Relaxed structures from a DFT study of these cases:
- an O vacancy with 2 N in place of 2 O beside it near the interface of Al2O3 on cation-terminated In0.5Ga0.5As(001)
- an O vacancy near the interface of Al2O3 on cation-terminated In0.5Ga0.5As(001)

They can include metastable forms and reference structures, such as a clean host or a free molecule. Learned potentials proposed many of the starting structures, and made any amorphous part.

A periodic cell (Al58As48Ga28H2In28N2O95), relaxed in r2SCAN:
261
Lattice="11.849 0 0 0 11.7451 0 0.4268 0.5867 31.418" pbc="T T T"
In 6.521 5.657 0.025
In 0.488 0.106 0.105
Ga 9.078 3.134 0.084
O 7.901 10.615 0.127
Ga 2.685 3.31 0.244
In 11.417 6.631 0.288
In 6.145 0.071 0.462
Ga 2.933 9.17 0.873
Ga 8.985 9.291 0.867
As 4.407 4.734 1.516
As 10.274 4.7 1.648
As 7.671 1.81 1.666
As 1.722 1.671 1.837
As 1.57 7.463 1.83
As 7.56 7.471 1.758
As 10.577 10.769 1.906
As 4.458 10.62 2.018
In 0.081 3.222 3.13
In 5.956 3.271 3.097
Ga 9.057 0.365 3.246
Ga 3.133 6.074 3.2
Ga 8.918 6.065 3.252
In 6.039 8.963 3.315
In 0.12 9.105 3.345
Ga 3.048 0.341 3.412
As 1.735 4.62 4.645
As 7.691 10.527 4.646
As 4.511 1.784 4.733
As 10.362 1.829 4.725
As 7.568 4.62 4.707
As 10.342 7.549 4.69
As 4.379 7.571 4.742
As 1.735 10.537 4.809
In 0.149 6.109 6.144
In 6.094 0.233 6.159
In 0.094 0.301 6.192
Ga 3.091 3.201 6.182
Ga 8.978 3.214 6.202
In 6.028 6.124 6.199
Ga 3.08 9.062 6.248
Ga 9.015 9.051 6.164
As 10.39 4.655 7.636
As 7.647 7.599 7.648
As 4.487 10.528 7.65
As 10.376 10.52 7.635
As 1.731 1.738 7.657
As 7.663 1.707 7.659
As 4.448 4.645 7.664
As 1.715 7.574 7.663
Ga 9.029 0.232 9.126
Ga 3.111 0.252 9.105
In 6.072 3.186 9.132
Ga 3.092 6.109 9.122
Ga 9.039 6.121 9.107
In 11.966 9.054 9.128
In 11.969 3.186 9.15
In 6.052 9.052 9.152
As 4.483 1.706 10.579
As 10.398 1.675 10.615
As 7.698 4.645 10.589
As 1.718 4.681 10.595
As 4.483 7.525 10.598
As 10.39 7.563 10.597
As 1.753 10.514 10.56
As 7.667 10.518 10.596
Ga 3.12 3.206 12.004
Ga 3.089 9.001 12.009
In 6.113 0.28 12.074
Ga 9.045 3.162 12.088
In 6.134 6.108 12.107
In 11.998 6.136 12.126
Ga 8.999 9.007 12.054
In 0.172 11.951 12.085
As 4.519 10.431 13.409
As 1.763 1.768 13.461
As 4.489 4.635 13.5
As 10.397 10.429 13.49
As 7.675 1.738 13.602
As 10.417 4.62 13.567
As 1.732 7.642 13.59
As 7.708 7.571 13.619
Ga 3.126 11.921 14.733
Ga 9.119 11.939 14.946
Ga 3.128 6.115 14.971
In 6.077 9.088 15.049
In 6.002 3.197 15.088
In 0.268 3.267 15.056
Ga 9.062 6.026 15.102
In 11.812 8.929 15.121
As 1.607 10.697 16.206
As 4.657 1.272 16.317
As 10.469 1.655 16.383
As 2.118 4.475 16.438
As 4.54 7.561 16.528
As 7.835 10.485 16.489
As 7.58 4.658 16.564
As 10.442 7.345 16.753
Ga 2.861 9.061 17.467
Ga 8.967 2.988 17.766
In 0.69 5.997 17.917
In 6.743 6.833 17.924
In 0.414 0.55 17.965
Ga 8.633 8.664 17.994
Ga 3.35 2.137 18.077
In 6.301 11.85 18.107
O 1.512 7.914 18.156
O 1.545 2.225 18.578
O 7.975 1.63 18.69
H 9.787 3.74 18.867
O 4.499 3.277 18.966
O 2.548 10.058 19.097
O 3.707 0.963 19.617
O 3.405 5.917 19.559
Al 1.225 8.82 19.621
N 5.52 10.57 19.621
O 0.693 4.766 19.709
Al 4.735 4.843 19.697
N 8.664 9.928 19.654
O 6.112 5.995 19.777
O 11.467 9.527 19.92
O 11.587 12.015 19.947
Al 1.175 3.115 20.047
Al 3.766 10.971 20.04
Al 10.261 10.874 20.111
Al 8.171 1.76 20.423
O 11.852 7.184 20.466
Al 4.427 2.312 20.633
Al 6.909 10.071 20.623
O 11.496 2.67 20.848
O 6.459 1.881 20.899
Al 3.1 6.799 20.97
O 2.303 8.327 20.958
O 9.393 0.583 21.095
O 2.642 3.12 21.12
O 9.317 9.529 21.125
O 5.108 3.963 21.234
Al 0.411 5.678 21.161
Al 10.974 8.427 21.316
O 8.601 3.277 21.361
Al 6.145 6.773 21.374
O 6.987 8.374 21.365
Al 11.425 1.016 21.658
O 3.056 10.711 21.776
Al 10.31 3.438 21.932
Al 6.784 3.713 21.881
O 2.036 5.742 22.012
O 4.507 6.916 22.018
O 7.191 11.28 21.969
O 4.373 1.207 22.147
O 10.939 5.067 22.206
O 1.236 1.042 22.385
O 6.958 5.505 22.351
O 9.844 7.507 22.431
Al 2.13 9.29 22.447
Al 6.082 0.93 22.481
Al 2.838 4.173 22.531
Al 8.36 8.503 22.541
O 12.138 9.078 22.527
Al 2.878 0.462 22.756
Al 8.932 11.449 22.772
O 10.829 11.398 22.828
O 10.918 2.332 23.209
O 6.607 2.631 23.253
Al 10.25 6.149 23.502
O 4.103 4.752 23.619
O 2.867 8.159 23.64
O 8.701 9.88 23.647
O 1.463 3.804 23.66
Al 1.039 2.085 23.833
Al 3.765 6.598 23.767
Al 11.78 10.27 23.799
O 8.791 1.087 23.9
O 7.588 7.675 23.92
Al 7.25 5.976 24.045
O 1.738 10.37 24.084
O 8.953 5.21 24.231
O 2.779 1.37 24.32
O 6.175 12.174 24.321
O 11.726 6.45 24.449
Al 7.299 1.758 24.562
O 5.244 6.775 24.722
Al 1.106 5.181 24.778
Al 10.245 1.694 24.894
Al 8.214 8.942 25.124
Al 2.391 9.037 25.101
O 12.031 1.405 25.195
Al 4.99 4.7 25.201
O 6.768 4.755 25.212
O 2.611 5.944 25.231
O 11.015 9.615 25.242
O 6.373 9.548 25.362
O 9.5 7.587 25.555
Al 8.521 4.149 25.695
Al 11.407 7.831 25.74
O 10.235 3.374 25.77
Al 6.064 11.226 25.822
Al 3.689 1.49 25.854
O 4.605 3.06 25.923
Al 5.401 8.16 25.861
O 7.854 2.508 25.994
O 1.248 8.35 26.23
O 3.735 8.764 26.203
O 9.721 0.512 26.256
O 0.999 4.331 26.332
O 4.555 11.816 26.48
O 8.592 9.719 26.702
Al 10.279 10.537 26.715
Al 0.721 1.054 26.816
O 4.508 5.378 26.888
Al 2.609 5.112 27.022
O 2.376 1.503 27.083
Al 11.387 3.676 27.115
O 11.146 6.581 27.061
Al 9.382 6.658 27.057
O 6.563 7.477 27.058
O 12.081 11.191 27.083
O 8.7 5.059 27.233
O 6.933 12.06 27.174
Al 8.44 1.297 27.365
Al 2.609 8.105 27.597
Al 4.846 3.677 27.706
O 11.527 2.062 27.854
O 1.915 6.462 27.979
Al 7.617 8.848 28.035
Al 5.582 6.351 28.12
O 3.094 3.808 28.188
O 10.823 9.443 28.199
Al 5.424 12.107 28.345
O 4.907 2.092 28.414
O 4.162 7.569 28.412
O 6.04 9.722 28.413
O 8.672 2.688 28.495
O 6.233 4.641 28.463
Al 12.108 6.208 28.465
O 8.854 7.475 28.459
Al 12.224 10.392 28.62
Al 3.073 1.952 28.732
Al 7.969 4.249 28.718
O 11.733 4.496 28.706
O 1.973 9.526 28.692
O 9.258 12.074 28.81
O 3.713 11.902 29.114
Al 10.64 1.34 29.254
Al 5.195 8.579 29.426
Al 9.983 8.481 29.461
O 8.432 9.522 29.505
O 6.2 7.138 29.729
O 11.427 7.192 29.686
O 11.782 11.729 29.743
Al 3.034 10.483 29.77
Al 8.095 11.182 29.793
O 6.53 12.035 29.82
O 1.702 2.112 29.885
Al 0.637 3.528 30.033
O 8.315 4.767 30.425
O 10.885 2.654 30.549
O 4.194 9.395 30.584
H 4.12 3.238 30.662
O 1.507 4.635 31.062
O 10.454 8.834 31.171
O 2.163 10.785 31.26

A periodic cell (Al58As48Ga28H2In28N2O95), relaxed in r2SCAN:
261
Lattice="11.849 0 0 0 11.7451 0 0.4268 0.5867 31.418" pbc="T T T"
In 6.537 5.638 0.033
In 0.479 0.112 0.097
Ga 9.087 3.126 0.088
O 7.902 10.627 0.136
Ga 2.684 3.304 0.238
In 11.44 6.617 0.298
In 6.146 0.078 0.463
Ga 2.924 9.18 0.883
Ga 8.988 9.292 0.858
As 4.407 4.733 1.513
As 7.671 1.814 1.668
As 10.274 4.698 1.65
As 7.563 7.471 1.749
As 1.72 1.67 1.833
As 1.573 7.466 1.84
As 10.575 10.775 1.901
As 4.457 10.628 2.018
In 0.081 3.22 3.121
In 5.954 3.274 3.091
Ga 9.057 0.368 3.237
Ga 3.14 6.076 3.194
Ga 8.917 6.07 3.245
In 6.036 8.961 3.297
In 0.114 9.112 3.338
Ga 3.047 0.347 3.408
As 1.736 4.621 4.631
As 7.688 10.528 4.624
As 4.511 1.789 4.727
As 10.361 1.832 4.717
As 7.566 4.625 4.698
As 4.38 7.577 4.735
As 10.338 7.555 4.682
As 1.732 10.54 4.8
In 6.096 0.232 6.136
In 0.149 6.11 6.119
Ga 9.005 9.06 6.142
In 0.092 0.305 6.179
Ga 3.089 3.207 6.167
Ga 8.978 3.221 6.186
In 6.027 6.129 6.186
Ga 3.076 9.067 6.233
As 1.733 1.742 7.639
As 7.662 1.709 7.636
As 4.442 4.654 7.647
As 10.389 4.664 7.617
As 1.709 7.574 7.641
As 7.64 7.612 7.631
As 4.49 10.532 7.629
As 10.361 10.528 7.612
Ga 9.027 0.245 9.106
Ga 3.12 0.259 9.079
In 6.061 3.179 9.097
In 11.971 3.194 9.122
Ga 3.086 6.117 9.103
Ga 9.036 6.136 9.074
In 11.939 9.046 9.087
In 6.04 9.054 9.137
As 7.689 4.655 10.532
As 1.742 10.502 10.492
As 4.478 1.717 10.566
As 10.405 1.69 10.592
As 1.716 4.687 10.576
As 4.467 7.53 10.587
As 10.382 7.563 10.582
As 7.655 10.531 10.567
Ga 3.117 3.223 11.993
Ga 9.049 3.21 12.029
Ga 3.041 9.005 11.973
Ga 8.981 9.021 12.014
In 0.207 11.954 12.021
In 6.115 0.292 12.057
In 6.12 6.084 12.065
In 11.997 6.135 12.107
As 4.434 10.48 13.336
As 1.793 1.746 13.436
As 10.434 10.434 13.405
As 7.694 1.798 13.527
As 4.508 4.613 13.513
As 10.411 4.637 13.558
As 1.726 7.62 13.596
As 7.677 7.565 13.556
Ga 3.183 11.976 14.801
Ga 9.163 11.998 14.794
In 5.902 9.016 14.881
In 12.049 3.139 14.978
Ga 3.191 6.127 14.966
In 6.002 3.127 15.105
Ga 9.038 6.074 15.07
In 11.779 8.93 15.086
As 7.698 10.512 16.037
As 1.555 10.722 16.173
As 10.491 1.591 16.412
As 1.952 4.525 16.39
As 4.667 1.287 16.461
As 7.568 4.708 16.528
As 4.482 7.576 16.566
As 10.322 7.454 16.746
Ga 2.674 9.015 17.437
Ga 3.192 2.755 17.667
Ga 9.094 3.141 17.689
In 0.449 5.977 17.921
In 6.789 6.911 17.908
Ga 8.401 9.036 17.875
In 0.461 0.477 18.082
In 6.84 11.864 18.066
O 1.452 7.807 18.214
O 8.132 1.838 18.687
O 1.712 2.107 18.712
H 10.001 3.965 18.672
O 4.464 3.205 18.979
O 2.305 10.052 19.087
N 8.309 10.45 19.238
O 3.493 5.853 19.606
N 5.381 10.828 19.621
O 4.42 0.416 19.692
O 0.713 4.784 19.734
Al 4.847 4.807 19.717
Al 1.036 8.678 19.684
O 6.165 6.068 19.775
O 11.224 9.387 19.8
O 11.478 11.854 19.97
Al 1.236 3.114 20.093
Al 3.562 10.656 20.126
Al 10.004 10.753 20.075
Al 8.274 1.81 20.435
Al 4.819 2.166 20.517
O 11.915 7.264 20.606
Al 7.022 10.234 20.62
O 6.565 1.592 20.784
O 11.51 2.627 20.806
O 2.378 8.381 20.94
Al 3.155 6.814 20.96
O 5.427 3.847 21.098
O 9.429 0.67 21.188
O 2.67 3.156 21.16
Al 0.461 5.711 21.198
O 8.648 3.361 21.337
O 7.053 8.504 21.321
Al 6.22 6.891 21.358
Al 10.884 8.528 21.406
Al 11.393 0.944 21.62
O 9.5 9.794 21.56
O 3.031 10.729 21.837
Al 10.379 3.441 21.917
Al 6.963 3.878 21.971
O 2.087 5.785 22.033
O 4.568 6.98 22.003
O 4.448 1.263 22.116
O 7.219 11.234 22.072
O 10.972 5.083 22.197
O 1.248 1.069 22.326
O 7.001 5.628 22.376
Al 6.153 0.904 22.494
O 9.799 7.505 22.453
O 12.151 9.166 22.514
Al 2.114 9.288 22.501
Al 2.82 4.176 22.562
Al 8.41 8.667 22.618
Al 2.92 0.584 22.698
Al 9.035 11.385 22.808
O 10.904 11.526 23.028
O 10.959 2.399 23.229
O 6.716 2.62 23.165
Al 10.246 6.151 23.491
O 4.161 4.761 23.551
O 1.453 3.826 23.674
Al 3.797 6.602 23.735
O 2.871 8.141 23.657
Al 0.99 2.1 23.791
O 8.819 1.097 23.905
O 7.567 7.759 23.934
O 8.686 9.959 23.864
Al 11.806 10.296 23.872
Al 7.239 6.067 24.095
O 8.943 5.239 24.239
O 1.746 10.328 24.155
O 6.169 0.485 24.336
O 2.787 1.406 24.283
Al 7.342 1.776 24.546
O 11.716 6.46 24.46
O 5.258 6.783 24.729
Al 1.102 5.193 24.795
Al 10.269 1.668 24.875
Al 2.388 8.995 25.139
O 12.055 1.426 25.203
Al 4.981 4.718 25.195
O 6.762 4.76 25.181
O 2.648 5.901 25.216
Al 8.18 8.955 25.216
O 11.03 9.589 25.287
O 6.341 9.566 25.426
O 9.466 7.589 25.612
Al 8.524 4.153 25.691
Al 3.679 1.502 25.832
O 10.227 3.367 25.774
Al 11.387 7.823 25.773
Al 6.059 11.258 25.82
O 4.588 3.079 25.91
Al 5.393 8.162 25.898
O 7.832 2.521 26.006
O 3.727 8.733 26.241
O 9.729 0.507 26.264
O 0.995 4.346 26.346
O 1.247 8.303 26.264
O 4.548 11.836 26.476
Al 10.271 10.529 26.741
Al 0.723 1.054 26.82
O 8.585 9.714 26.79
O 4.519 5.385 26.899
Al 2.616 5.102 27.027
O 2.379 1.508 27.076
Al 11.381 3.67 27.114
Al 9.372 6.647 27.097
O 11.135 6.562 27.082
O 6.568 7.467 27.078
O 12.082 11.19 27.097
O 8.685 5.049 27.24
O 6.928 12.064 27.186
Al 8.444 1.29 27.358
Al 2.606 8.087 27.634
Al 4.851 3.678 27.7
O 11.531 2.061 27.861
O 1.922 6.441 27.999
Al 5.587 6.342 28.141
Al 7.624 8.828 28.1
O 3.1 3.804 28.189
O 10.833 9.432 28.224
Al 5.427 12.12 28.349
O 4.911 2.098 28.415
O 4.163 7.554 28.449
O 8.707 2.672 28.505
O 6.238 4.627 28.472
Al 12.111 6.191 28.475
O 8.858 7.452 28.513
O 6.058 9.702 28.475
Al 12.225 10.395 28.635
Al 3.076 1.951 28.724
Al 7.975 4.227 28.722
O 11.724 4.485 28.713
O 1.975 9.523 28.71
O 9.252 12.053 28.807
O 3.719 11.902 29.114
Al 10.617 1.347 29.247
Al 10.002 8.469 29.49
Al 5.194 8.562 29.465
O 8.45 9.504 29.565
O 6.207 7.122 29.749
O 11.444 7.181 29.701
O 11.769 11.737 29.749
Al 3.041 10.484 29.777
Al 8.09 11.171 29.799
O 6.532 12.042 29.826
O 1.712 2.111 29.886
Al 0.637 3.519 30.03
O 8.319 4.748 30.429
O 10.888 2.647 30.559
O 4.187 9.391 30.606
H 4.129 3.239 30.665
O 1.505 4.63 31.062
O 10.483 8.825 31.197
O 2.163 10.795 31.263

A periodic cell (Al58As48Ga28H2In28N2O95), relaxed in r2SCAN:
261
Lattice="11.849 0 0 0 11.7451 0 0.4268 0.5867 31.418" pbc="T T T"
In 0.498 0.085 0.096
Ga 9.119 3.092 0.103
In 6.575 5.592 0.051
O 7.899 10.588 0.134
Ga 2.693 3.299 0.257
In 11.474 6.575 0.325
In 6.156 0.058 0.442
Ga 2.942 9.172 0.892
Ga 8.999 9.264 0.852
As 4.389 4.758 1.522
As 7.647 1.816 1.663
As 10.253 4.697 1.671
As 1.686 1.68 1.841
As 7.541 7.477 1.752
As 1.564 7.488 1.866
As 10.549 10.789 1.898
As 4.441 10.66 2.015
In 0.051 3.23 3.138
In 5.924 3.285 3.087
Ga 9.018 0.387 3.233
Ga 3.115 6.101 3.211
Ga 8.886 6.091 3.254
In 6.007 8.984 3.29
In 0.08 9.136 3.34
Ga 3.012 0.368 3.408
As 1.677 4.669 4.64
As 7.617 10.587 4.629
As 4.448 1.836 4.726
As 10.292 1.875 4.722
As 7.506 4.668 4.699
As 4.326 7.635 4.739
As 10.28 7.604 4.685
As 1.674 10.587 4.804
In 6.014 0.291 6.15
In 11.929 6.163 6.125
Ga 8.936 9.128 6.128
In 11.869 0.354 6.172
Ga 3.023 3.259 6.162
Ga 8.908 3.28 6.192
In 5.964 6.184 6.18
Ga 3.007 9.123 6.24
As 1.633 1.822 7.627
As 7.557 1.8 7.644
As 4.351 4.731 7.636
As 10.289 4.755 7.629
As 1.612 7.655 7.648
As 7.546 7.712 7.612
As 4.374 10.621 7.648
As 10.263 10.608 7.608
Ga 2.968 0.341 9.093
Ga 8.915 0.334 9.094
In 5.97 3.297 9.108
In 11.879 3.279 9.111
Ga 2.987 6.19 9.088
Ga 8.932 6.268 9.065
In 11.831 9.133 9.087
In 5.948 9.155 9.128
As 4.349 1.822 10.53
As 7.55 4.851 10.533
As 1.538 10.636 10.539
As 10.267 1.81 10.563
As 1.59 4.797 10.57
As 4.341 7.644 10.552
As 10.253 7.696 10.609
As 7.55 10.632 10.579
Ga 8.948 3.4 11.949
Ga 2.875 9.088 11.913
In 5.97 0.407 12.016
Ga 2.986 3.31 11.954
In 11.772 0.301 12.096
In 5.998 6.301 12.104
In 11.867 6.253 12.106
Ga 8.86 9.154 12.076
As 4.298 10.536 13.249
As 1.577 1.875 13.373
As 7.516 2.05 13.385
As 4.314 4.807 13.437
As 10.268 4.773 13.55
As 1.551 7.788 13.578
As 10.103 10.624 13.617
As 7.559 7.761 13.679
Ga 2.927 12.013 14.596
Ga 8.762 0.594 14.898
Ga 2.926 6.21 14.943
In 11.948 3.339 14.992
In 5.943 3.484 14.97
In 5.75 9.23 14.973
Ga 8.944 6.185 15.135
In 11.673 9.127 15.137
As 4.638 1.383 15.978
As 6.603 11.541 16.108
As 1.558 10.784 16.235
As 10.386 1.726 16.388
As 1.989 4.482 16.377
As 4.392 7.616 16.498
As 7.513 4.768 16.597
As 10.337 7.506 16.769
Ga 2.749 9.084 17.506
Ga 9.036 3.157 17.806
In 0.604 5.972 17.948
In 6.585 6.955 17.903
In 0.344 0.565 18.038
Ga 3.525 1.896 18.128
Ga 8.532 8.73 18.142
O 1.485 7.849 18.197
O 1.701 2.118 18.607
In 6.796 11.676 18.665
O 8.245 1.749 18.776
H 9.876 4.074 18.762
O 4.641 3.138 18.932
O 2.525 10.001 19.146
N 8.492 10.247 19.239
O 3.922 0.79 19.6
O 3.586 5.778 19.585
O 0.805 4.732 19.745
Al 4.932 4.714 19.686
Al 1.185 8.677 19.716
O 6.243 5.976 19.773
N 5.589 10.291 19.792
O 11.389 9.367 19.88
O 11.527 11.841 19.947
Al 1.333 3.069 20.062
Al 10.128 10.674 20.117
Al 3.854 10.786 20.085
Al 8.334 1.728 20.514
Al 4.714 2.146 20.604
O 11.965 7.179 20.586
O 6.58 1.43 20.73
Al 7.103 9.896 20.69
O 11.615 2.575 20.81
Al 3.253 6.727 20.951
O 2.43 8.25 20.967
O 2.822 3.082 21.115
O 5.479 3.776 21.122
O 9.501 0.569 21.212
Al 0.538 5.648 21.21
O 8.713 3.274 21.385
Al 6.309 6.746 21.38
O 7.278 8.247 21.399
Al 11.016 8.446 21.447
Al 11.484 0.887 21.636
O 9.606 9.683 21.588
O 3.136 10.647 21.81
Al 10.463 3.366 21.923
Al 7.011 3.779 22.001
O 2.177 5.692 22.028
O 4.657 6.879 22.009
O 4.518 1.118 22.139
O 7.337 11.064 22.06
O 11.063 4.996 22.222
O 1.339 1.004 22.33
Al 6.222 0.712 22.448
O 7.076 5.509 22.417
O 9.95 7.416 22.52
Al 2.249 9.217 22.478
Al 2.913 4.095 22.554
O 0.43 9.068 22.559
Al 2.983 0.44 22.727
Al 8.558 8.529 22.691
Al 9.126 11.262 22.814
O 11.008 11.43 23.017
O 6.787 2.461 23.12
O 11.037 2.305 23.223
Al 10.349 6.044 23.532
O 4.241 4.677 23.558
O 1.544 3.737 23.663
Al 3.883 6.525 23.728
O 2.981 8.075 23.666
Al 1.086 2.012 23.804
O 8.91 0.981 23.907
O 8.798 9.853 23.901
Al 11.923 10.223 23.885
O 7.664 7.657 24.001
Al 7.324 5.97 24.125
O 1.87 10.289 24.161
O 2.858 1.329 24.294
O 9.024 5.152 24.269
O 6.254 12.097 24.321
Al 7.419 1.651 24.516
O 11.811 6.362 24.494
O 5.333 6.691 24.745
Al 1.198 5.099 24.797
Al 10.342 1.584 24.88
Al 2.486 8.935 25.138
O 12.126 1.351 25.211
Al 5.04 4.663 25.214
O 6.828 4.663 25.198
O 2.738 5.813 25.226
Al 8.257 8.874 25.254
O 11.134 9.526 25.304
O 6.417 9.485 25.447
O 9.566 7.526 25.642
Al 8.591 4.06 25.704
Al 3.736 1.446 25.844
O 10.297 3.286 25.778
Al 11.478 7.751 25.786
Al 6.119 11.176 25.828
O 4.636 3.027 25.933
Al 5.47 8.079 25.904
O 7.902 2.419 25.977
O 1.34 8.238 26.26
O 3.813 8.666 26.257
O 9.802 12.177 26.281
O 1.071 4.267 26.353
O 4.614 11.783 26.486
Al 10.348 10.455 26.749
Al 0.78 0.997 26.838
O 8.656 9.643 26.819
O 4.583 5.333 26.925
Al 2.679 5.045 27.042
O 2.435 1.459 27.088
Al 11.447 3.612 27.116
O 11.218 6.504 27.108
Al 9.456 6.579 27.118
O 6.631 7.399 27.103
O 12.151 11.132 27.119
O 8.758 4.98 27.246
O 6.982 11.992 27.192
Al 8.5 1.213 27.353
Al 2.671 8.033 27.643
Al 4.908 3.628 27.718
O 11.585 2.007 27.875
O 1.987 6.384 28.013
Al 7.685 8.754 28.123
O 3.159 3.755 28.214
Al 5.641 6.287 28.167
O 10.896 9.377 28.25
Al 5.467 12.076 28.338
O 4.962 2.05 28.433
O 8.773 2.61 28.498
O 6.301 4.57 28.489
Al 12.181 6.138 28.508
O 8.925 7.384 28.533
O 4.217 7.503 28.479
O 6.127 9.639 28.505
Al 3.124 1.909 28.736
Al 8.037 4.169 28.726
O 11.774 4.432 28.715
O 2.028 9.469 28.722
Al 0.429 10.35 28.663
O 9.281 11.994 28.82
O 3.762 11.856 29.115
Al 10.631 1.311 29.247
Al 10.059 8.416 29.51
Al 5.243 8.514 29.492
O 8.506 9.441 29.588
O 11.504 7.133 29.727
O 6.259 7.072 29.769
Al 3.088 10.441 29.781
Al 8.107 11.107 29.793
O 11.794 11.701 29.76
O 6.557 11.995 29.818
O 1.759 2.076 29.903
Al 0.669 3.473 30.038
O 8.361 4.703 30.434
O 10.916 2.61 30.571
O 4.23 9.355 30.63
H 4.16 3.222 30.713
O 1.516 4.612 31.06
O 10.516 8.78 31.225
O 2.188 10.771 31.252
